Computed values

r²SCAN predicts that Rh3Si5 (P21/c, no. 14) has an enthalpy of formation of -0.62 eV per atom.

r2SCAN+rVV10 predicts that the (100) surface of Ti3NbO8 (P2/m) has an E_vac − EF of 4.88 eV.

isotropic Eliashberg theory in r2SCAN gives Nb2SiC (P63/mmc, no. 194) a superconducting Tc within the isotropic approximation to Eliashberg theory of 0.3 K.

perturbation theory (r2SCAN) gives Y3ScO6 (R-3, no. 148) an electronic relative permittivity εel provided to AMSET of 3.9.

r²SCAN gives Ta4Al3 (P6/mmm, no. 191) an enthalpy of formation of -0.26 eV per atom.

r²SCAN gives ordered In0.125Ga0.875N (Cm, no. 8) a r2SCAN high-frequency relative permittivity of 5.66.

DD-r2SCANH with spin-orbit coupling gives CuIn5Se4S4 (P-42m) a theoretical VBM–CBM gap of 1.37 eV. When CuIn5Se4S4 (phase not stated) is measured, the band gap is 1.3 eV (film, spray pyrolysis).

HSE06 with spin-orbit coupling where it matters, averaged at 300 K, over all directions gives cation-ordered wurtzite Zn3WN4 a HSE06 mean hole effective mass mh* of 1.34 m_0.

r²SCAN predicts that the Ti2AlC MAX phase (0001) surface has a γ_surf of 2.16 J/m2.

r2SCAN with independent particles and HSE06's gap, at 589 nm gives dibismuth tetroxide (BiO2) (C2/c, no. 15) a refractive-index anisotropy Δn at 589 nm (when below the direct energy gap) of 0.244 and a refractive index n at 589 nm (below the direct band gap) of 2.56.

r²SCAN gives Ba4Ag3Mn2O4Se4 (Ibam) a theoretical VBM–CBM gap of 0.00 eV.

Boltzmann equation in r2SCAN gives GeSiO4 (I-4) a κL anisotropy (max/min) at 300 K from the r²SCAN phonon BTE of 1.47, a smallest eigenvalue of the κL tensor at 300 K (r2SCAN-BTE) of 8.99 W m-1 K-1, an average frequency-normalised phonon broadening at 300 K at the r2SCAN level of 1.7 % and a lattice thermal conductivity (κxx + κyy + κzz)/3 at 300 K (r2SCAN, BTE) of 11.78 W m-1 K-1.

r²SCAN predicts that Ti2NbSn (P42/mmc, no. 131) (remark: the magnetic order is undecided) has a net magnetic moment μ of 0.45 Bohr magnetons per atom.

r2SCAN, with independent particles gives BaPrBi (I4/mmm) a k (film, λ = 365 nm) of 1.92 and a 365 nm refractive index (RI) of the film of 2.50.

r²SCAN predicts that AgZn3InS5 (P1, no. 1) has a rigidity modulus of 26 GPa and an elastic modulus of 69 GPa.

r²SCAN predicts that TlNbO4 (C2/c, no. 15) (temperature: 300) has a lattice thermal conductivity κL in the c direction at 300 K from the phonon BTE with the r2SCAN functional of 2.97 W m-1 K-1.